| Compound | Space group | Case | Functional | Remark | Result |
|---|---|---|---|---|---|
| NaTl | Cmcm | r2SCAN structure, axes c < b < a | HSE06 | - | ρ₀λ product along a (constant mean free path approximation) 30.5 ×10⁻¹⁶ Ω m²; product of bulk resistivity and electron mean free path for current along b, with constant mean free path 12.8 ×10⁻¹⁶ Ω m²; c-axis ρ₀λ figure of merit in the constant-mean-free-path approximation 14.1 ×10⁻¹⁶ Ω m²; ρλ (constant λ, from direction-averaged σ) 16.5 ×10⁻¹⁶ Ω m² |
| zinc-blende InP | F-43m | Ge on In's site, charge +1, no free-carrier scattering | r2SCAN + T-matrix and Boltzmann transport | this method missed its lab check on dopants that give free carriers; the defect's scattering is probably a little low | phononic thermal conductivity at room temperature with 1 × 10¹⁷ defects per cubic centimeter 64.1 W/mK; phonon heat conductivity for 1 × 10¹⁸ defects per cubic centimetre at room temperature 63.5 W/mK; lattice thermal conductivity κl (300 K, 1e19 defects/cm³) 57.8 W/mK; kph (300 K, defect conc. 1e20 cm⁻³) 36.5 W/mK; κL at room temperature with 1 × 10²¹ defects/cm³ 16.2 W/mK |
| monoclinic (P21/c) ZrO2 with Al on 3.12% and Y on 3.12% of cation sites and compensating vacancies on 1.56% of O sites | - | stress-free, one quasi-random Zr30AlYO63 cell | HSE06 | not checked against measurements | short lattice constant of the pseudocubic cell 5.159 Å; intermediate pseudocubic lattice parameter 5.195 Å; longest pseudocubic lattice parameter 5.307 Å |
| the reaction C2H2* → 2 CH* on Al/Ir-terminated IrAl(110) | - | - | RPBE//rev-vdW-DF2 | not checked against measurements | ΔE_rxn (species adsorbed separately) 1.05 eV |
| amorphous Ga2O3 | - | Ga atom (bonded to 4 O; 3.73 Å from the defect) at an O vacancy (charge 0; the missing O was bonded to 3 Ga; nearest metals Ga at 1.3 Å, Ga at 1.8 Å, Ga at 1.9 Å, Ga at 3.2 Å and Ga at 3.4 Å) | HSE06 on r2SCAN geometries | such values missed their lab check; a learned potential made the glass; includes a lasting rearrangement of the glass | NQCC C_Q for Ga-71 -19.2 MHz |
| (111) SrF2 | - | reaction SrH* + F* → Sr vacancy + SrHF(g) at a top Sr atom (originally bonded to 7 F), 1.29 nm² cell | HSE06-D3(BJ)//r2SCAN+rVV10 | not checked against measurements | ΔE_des of the etch product 6.45 eV |
| the gas-phase dissociation TeH(SMe) → Te(SMe) + H | - | - | B2GP-PLYP-D3(BJ)//ωB97X-D3(BJ) | not checked against measurements | 0 K bond dissociation energy 2.44 eV |
| TiN(100) (clean surface) | - | surface N atom (bonded to 5 Ti, and to Mo of the adsorbate; level with the adsorbate-free surface's top heavy atom) beside the adsorbed product of the step MoCl5 → MoCl4* + Cl*, coverage 0.86 per nm² | PBEsol ΔSCF on r2SCAN+rVV10 geometries | its lab check passed, but had no case like this; the product may have lower forms | N 1s core-electron binding energy (CEBE) from EF on a scale anchored to one measured line 397.98 eV; ΔBE(N 1s) vs. the substrate peak 0.55 eV |
| fcc Ir(111) roughened by a two-layer-high mound of about one monolayer of its own atoms | - | 102 Å² surface cell | PBEsol + Boltzmann transport | the same calculation in r2SCAN missed its lab check | surface diffuseness 1 − p (0 = fully specular) 0.904; slope of film resistivity versus inverse thickness per surface, thick-film limit 5.31 μΩ cm nm |
| O vacancy with 2 N replacing 2 neighboring O near the a-SiO2/a-InGaZnO4 interface (model 2) | - | 0.5 Å into the amorphous InGaZnO4 from interface 1 | HISS | one site in one model; a metastable level in HSE06; the same calculation in HSE06 missed its lab check | ε(+3/+2) − E_VBM, a-InGaZnO4 1.82 eV; ε(+2/+1) − E_VBM, a-InGaZnO4 1.05 eV |
| aniline adsorbed on a free monolayer of WSe2 | - | coverage 0.66 per nm², intact | RPBE-D3//r2SCAN+rVV10 | not checked against measurements | adsorbate binding energy Eb (more negative = stronger binding) -0.70 eV |
| cleavage of the Si–O bond in Si(CH3)2(OH)-OSiH3, a molecular model of low-k organosilicate glass, by the HF2⁻ ion in water | - | 3 further explicit waters, etchant at 1 mol/L, associative path | ωB97M-V/SMD//B3LYP-D4 | this method missed its lab check | reactant-complex free energy at 25 °C, referenced to the free reactants 18.3 kJ/mol; relative Gibbs energy of TS1 (Si-F formation, 25 °C, separated reactants taken as zero) 70.0 kJ/mol; Gibbs free energy of the intermediate (adduct) relative to the separated reactants at 25 °C 61.0 kJ/mol; ΔG‡ of the second TS (Si–O scission with H transfer, 25 °C) measured from the separated reactants 61.3 kJ/mol; G_rel of the product complex (25 °C, reference: infinitely separated reactants) 18.1 kJ/mol |
| OH-terminated amorphous Al2O3 (7.2 OH nm⁻²) | - | C atom (bonded to H and 2 C) of intact adsorbed acetylacetone (enol), coverage 0.90 per nm² | r2SCAN ΔSCF on r2SCAN+rVV10 geometries | one small patch, and a learned potential made the glass; the surface is metastable, as it has a lower form | C 1s core ionization energy (relative to the vacuum level of the surface with no adsorbate, calibrated using one experimental peak) 290.43 eV |
| two-atom system of uncharged Sc and Zn in free space | - | lowest electronic state found, head-on collision, by centre-of-mass energy | scalar-relativistic MP2 | not checked against measurements | closest-approach distance at 1000 eV 0.519 Å; closest-approach distance at 3000 eV 0.3538 Å |
| transition state in the aqueous cleavage of the Si-H bond of SiH(SiH3)2-H (a cluster model of silicon) by water | - | no further explicit waters, etchant at 1 mol/L, direct path with no adduct; at this point: Si-O forms, Si-H breaks and H transfer | ωB97M-V/SMD//B3LYP-D4 | - | Si(central)–H(leaving) Wiberg index 0.33; intrinsic atomic orbital (IAO) charge on the Si center 0.49 e; IAO-derived partial atomic charge on the H being displaced -0.35 e; Wiberg index of the developing Si···O bond 0.48 |
| SiBr3 adsorbed on W(110) | - | - | rev-vdW-DF2 | this method missed its lab check; some starts fell apart, so it may be short-lived | formation energy (gas-phase references: HBr, SiH4, H2) -4.65 eV |